splitting of chemisorbed SiFCH₃ into adsorbed SiCH₃ and a fluorine adatom on Si-terminated TaSi₂(101̄2) by RPBE//rev-vdW-DF2 (remark: the surface itself rearranges) → activation barrier relative to the adsorbed reactant 0.45 eV
one added water molecule (whole or as two hydroxyls) in amorphous In-Ga oxide (In:Ga = 3:1), at a site beside a void where it rests at charge 0 as two hydroxyls, with O bonded to Ga at 1.94 Å, In at 2.18 Å, and O bonded to In at 2.21 Å, In at 2.23 Å by r²SCAN (remark: a learned potential made the glass; not checked against measurements, and a related check on crystals missed; one site in one model) → E_2OH − E_molecule -0.97 eV
clean TiN(100) versus amorphous SiO₂ with a surface OH density of 4.1 per nm², initial uptake of trimethylgallium with no inhibitor, precursor gas at 10 Pa by transition-state theory on r2SCAN+rVV10 (no better than guessing on published processes) (remark: this method missed its lab check on sticking probabilities; first steps on ideal surfaces, not a film's selectivity; one patch of a glass that a learned potential made; the limits are for a further step that takes 1 s or no time; the slab has a lower form; this approach missed its lab check on selectivity; uptake on TiN(100) may be too high) → lower end of the estimated range of log10 of the TiN(100) versus SiO₂ uptake-rate ratio at 150 °C -7.8, lower end of the estimated range of log10 of the TiN(100) versus SiO₂ uptake-rate ratio at 250 °C -7.2, lower end of the estimated range of log10 of the TiN(100) versus SiO₂ uptake-rate ratio at 350 °C -6.2, upper bound of the log10 uptake-rate ratio of TiN(100) to SiO₂ at 150 °C 0.4, upper bound of the log10 uptake-rate ratio of TiN(100) to SiO₂ at 250 °C -2.6, upper bound of the log10 uptake-rate ratio of TiN(100) to SiO₂ at 350 °C -2.3
V6O13 in C2/m by rev-vdW-DF2 (remark: open d shells are described poorly without a U) → energy of a Fmmm polymorph relative to this structure 0.007 eV per atom